Computed values

- Ir2FeW in P4/mmm, tetragonal, neutral W vacancy (V_W), 32-atom cell, from the pure elements: PET-OMat-S (machine-learned potential) E_f 2.07 eV